amorphous Zr44Hf25Ti25Ta6 oxide by r2SCAN+rVV10 (remark: a learned potential made the glass) => average Born effective charge of Hf 5.16 e, average Born effective charge of O -2.56 e, average Born effective charge of Ta 6.05 e, average Born effective charge of Ti 4.87 e, average Born effective charge of Zr 5.29 e
a-Hf0.6Y0.34Si0.06O1.83 by r2SCAN+rVV10 (remark: a learned potential made the glass) => average Born effective charge of Hf 4.84 e, average Born effective charge of O -2.42 e, average Born effective charge of Si 3.40 e, average Born effective charge of Y 3.87 e
amorphous Ta50Bi30Ti12Nb8 oxide by r2SCAN+rVV10 (remark: a learned potential made the glass) => average Born effective charge of Bi 4.39 e, average Born effective charge of Nb 5.83 e, average Born effective charge of O -2.56 e, average Born effective charge of Ta 6.15 e, average Born effective charge of Ti 4.95 e
amorphous Si53Mg47 oxynitride with 41% N by r2SCAN+rVV10 (remark: a learned potential made the glass) => average Born effective charge of Mg 2.05 e, average Born effective charge of N -2.22 e, average Born effective charge of O -1.89 e, average Born effective charge of Si 3.03 e